Within r2SCAN+U+rVV10 shifted to the HSE06 gap, KSrCoBr5 in C2/c is found to have a direct absorption onset at α = 1 μm⁻¹ of 4.38 eV, a calculated energy difference ΔE (absorption onset minus band gap) of 0.07 eV, a direct absorption onset at α = 10 μm⁻¹ of 4.59 eV, a coefficient of direct absorption for 589 nm light of 0.00 per μm and an ideal solar cell efficiency for a 0.5 μm thick absorber with direct absorption only of 0.0 %.
Within r2SCAN+rVV10 shifted to the HSE06 gap, AlCl3 in C2/m is found to have a direct absorption onset at α = 1 μm⁻¹ of 7.04 eV, a calculated energy difference ΔE (absorption onset minus band gap) of 0.45 eV, a direct absorption onset at α = 10 μm⁻¹ of 7.34 eV, a coefficient of direct absorption for 589 nm light of 0.00 per μm and an ideal solar cell efficiency for a 0.5 μm thick absorber with direct absorption only of 0.0 %.
Within r2SCAN+rVV10 shifted to the HSE06 gap, SrPb2(BO3)2 in P-3 is found to have a direct absorption onset at α = 1 μm⁻¹ of 4.53 eV, a calculated energy difference ΔE (absorption onset minus band gap) of 0.17 eV, a direct absorption onset at α = 10 μm⁻¹ of 4.71 eV, a coefficient of direct absorption for 589 nm light of 0.00 per μm and an ideal solar cell efficiency for a 0.5 μm thick absorber with direct absorption only of 0.0 %.
Sr5B4TeO14 in P4/mnc was studied in r2SCAN shifted to the HSE06 gap, where its direct absorption onset at α = 1 μm⁻¹ equals 5.21 eV, its calculated energy difference ΔE (absorption onset minus band gap) equals 0.52 eV, its direct absorption onset at α = 10 μm⁻¹ equals 6.18 eV, its coefficient of direct absorption for 589 nm light equals 0.00 per μm and its ideal solar cell efficiency for a 0.5 μm thick absorber with direct absorption only equals 0.0 %.
CsLuZnS3 in Cmcm was studied in r2SCAN+rVV10 shifted to the HSE06 gap, where its direct absorption onset at α = 1 μm⁻¹ equals 3.80 eV, its calculated energy difference ΔE (absorption onset minus band gap) equals 0.13 eV, its direct absorption onset at α = 10 μm⁻¹ equals 4.55 eV, its coefficient of direct absorption for 589 nm light equals 0.00 per μm and its ideal solar cell efficiency for a 0.5 μm thick absorber with direct absorption only equals 0.3 %.
Within r2SCAN+U shifted to the HSE06 gap, FeGaF6 in R-3 is found to have a direct absorption onset at α = 1 μm⁻¹ of 5.44 eV, a calculated energy difference ΔE (absorption onset minus band gap) of 0.21 eV, a direct absorption onset at α = 10 μm⁻¹ of 6.03 eV, a coefficient of direct absorption for 589 nm light of 0.00 per μm and an ideal solar cell efficiency for a 0.5 μm thick absorber with direct absorption only of 0.0 %.
Within r2SCAN+rVV10 shifted to the HSE06 gap, C7H2F4N2O in P21/c is found to have a direct absorption onset at α = 1 μm⁻¹ of 5.22 eV, a calculated energy difference ΔE (absorption onset minus band gap) of 0.47 eV, a direct absorption onset at α = 10 μm⁻¹ of 5.25 eV, a coefficient of direct absorption for 589 nm light of 0.00 per μm and an ideal solar cell efficiency for a 0.5 μm thick absorber with direct absorption only of 0.0 %.
Rb2NaVOF5 in I4mm was studied in r2SCAN+U shifted to the HSE06 gap, where its direct absorption onset at α = 1 μm⁻¹ equals 6.49 eV, its calculated energy difference ΔE (absorption onset minus band gap) equals 2.30 eV, its direct absorption onset at α = 10 μm⁻¹ equals 6.53 eV, its coefficient of direct absorption for 589 nm light equals 0.00 per μm and its ideal solar cell efficiency for a 0.5 μm thick absorber with direct absorption only equals 0.0 %.